PET-OMAD-S (machine-learned potential) gives Sc3S2 (space group #166) a VRH shear modulus G of 43.79 GPa, an isotropic Young's modulus in the Voigt–Reuss–Hill (VRH) scheme of 111.8 GPa, a C11 of 149.8 GPa, a C12 of 37.53 GPa, a C13 of 60.34 GPa and a C33 of 134.6 GPa.
MACE-MPA-0 (machine-learned potential) predicts that Ta3Ir4Ag (space group P4/mmm) has a VRH shear modulus G of 74.46 GPa, an isotropic Young's modulus in the Voigt–Reuss–Hill (VRH) scheme of 199.5 GPa, a C11 of 341.2 GPa, a C12 of 125.6 GPa, a C13 of 157.7 GPa and a C33 of 301.0 GPa.
SevenNet-l3i5 (machine-learned potential) predicts that Cr2Co3 (space group #139) has a VRH shear modulus G of 87.66 GPa, an isotropic Young's modulus in the Voigt–Reuss–Hill (VRH) scheme of 237.4 GPa, a C11 of 370.1 GPa, a C12 of 164.3 GPa, a C13 of 260.4 GPa and a C33 of 379.0 GPa.
SevenNet-0 (machine-learned potential) gives Hf2CAs (space group #194) (on the lattice of Hf2CSb) a VRH shear modulus G of 42.36 GPa, an isotropic Young's modulus in the Voigt–Reuss–Hill (VRH) scheme of 110.4 GPa, a C11 of 166.6 GPa, a C12 of 61.02 GPa, a C13 of 72.02 GPa and a C33 of 110.5 GPa.
PET-OMat-S (machine-learned potential) predicts that ZrRhPdCo (space group #47) has a VRH shear modulus G of 80.71 GPa, an isotropic Young's modulus in the Voigt–Reuss–Hill (VRH) scheme of 207.9 GPa, an isotropic Poisson ratio (VRH) of 0.288, a polycrystalline longitudinal sound velocity of 5.239 km/s, a v_t (polycrystal) of 2.858 km/s and a Debye characteristic temperature from elastic data of 383.9 K.
PET-MAD-S 1.6 (machine-learned potential) gives Mg2ZnHg4Te7 (space group #160) a VRH shear modulus G of 12.40 GPa, an isotropic Young's modulus in the Voigt–Reuss–Hill (VRH) scheme of 33.62 GPa, a C11 of 59.42 GPa, a C12 of 29.90 GPa, a C13 of 26.25 GPa and a C33 of 66.70 GPa.
MACE-MPA-0 (machine-learned potential) gives Sc3CoIn (space group P63/mmc) a VRH shear modulus G of 33.23 GPa, an isotropic Young's modulus in the Voigt–Reuss–Hill (VRH) scheme of 84.47 GPa, a C11 of 98.07 GPa, a C12 of 39.13 GPa, a C13 of 43.01 GPa and a C33 of 107.3 GPa.
r2SCAN predicts that HgCd5S4Te2 (space group P3m1) has a VRH shear modulus G of 14.79 GPa, an isotropic Young's modulus in the Voigt–Reuss–Hill (VRH) scheme of 40.49 GPa, a C11 of 72.60 GPa, a C12 of 43.23 GPa, a C13 of 37.90 GPa and a C33 of 80.49 GPa.